Calculated properties

- amorphous In-Ga-O with In:Ga = 2:1, O atom (bonded to 4 In; 2.32 Å from the defect) at interstitial H (charge +1; as a hydroxyl; nearest metals In at 2.3 Å, In at 2.5 Å, In at 2.8 Å, In at 2.8 Å and In at 2.8 Å): DFT (r2SCAN) (remark: such values missed their lab check; a learned potential made the glass) ¹⁷O quadrupolar coupling constant C_Q -2.51 MHz, electric-field-gradient (EFG) asymmetry η 0.64
- amorphous In-Ga-Zn oxide (In:Ga:Zn = 1:4:1), Ga atom (bonded to 4 O at 1.79 to 1.96 Å), defect-free, quenched sample 7: LAK on r2SCAN geometries (remark: such values missed their lab check; a learned potential made the glass) C_Q (e²qQ/h) of ⁷¹Ga 29.3 MHz
- an O vacancy in amorphous In-Ga-Zn oxide (In:Ga:Zn = 2:1:1), 32 sampled sites that can trap electrons, Fermi level at the conduction band minimum: hybrid DFT (HSE06) (remark: a learned potential made the glass; not checked against measurements) fraction of sites with stable charge state 0 19 %
- monoclinic HfO2(-111) hydroxylated to 2.3 bridged and 2.3 terminal OH groups/nm², Zr atom (in C4H12N2Zr; bonded to 2 N, and to 4 O of the surface) of the adsorbed product of the step O-H* + O-Zr(NMe2)3* → (O)2Zr(NMe2)2* + HNMe2 (earlier: Zr(NMe2)4 binds at O-H and loses NMe2 as HNMe2), areal coverage of 0.76 per square nanometer: r2SCAN on r2SCAN+rVV10 geometries (remark: the product may have lower forms) ground-state QTAIM charge of Zr 2.46 e, Zr Bader charge (core-hole state, incl. hole charge) 2.44 e, change in adsorbate Bader electron population from the ground state to the core-hole state (overestimates electron transfer) 0.53